crystal, space group, theory, cell volume per atom [Å³ per atom]
La₂MgBi, #225, r2SCAN, 31.9
Ta₂Ru₄ZnSi, #123, r²SCAN+rVV10, 14.1